DFT results

HISS predicts that N substituting for O near the a-SiO2/a-InGaZnO4 interface (at a depth of 1.3 Å in amorphous InGaZnO4 from interface 1, with 1 Ga and 2 In nearest neighbors) (remark: one site in one model; a metastable level in HSE06; not converged with the cell's size; the same calculation in HSE06 missed its lab check) has a defect level (+1/0) above EV of a-InGaZnO4 of 1.46 eV.
hybrid DFT (HSE06) predicts that O vacancy with added S near the amorphous Al2O3/amorphous InGaZnO4 interface (a-InGaZnO4 side of interface 2, d = 0.7 Å) (remark: one site in one model; one charge is only metastable; the passivant doesn't stay bonded at the defect; includes a wider rearrangement of the stack; an unsure charge correction; its depth differs with its charge; this method missed its lab check) has a defect level (+4/+3) above EV of a-InGaZnO4 of 4.19 eV.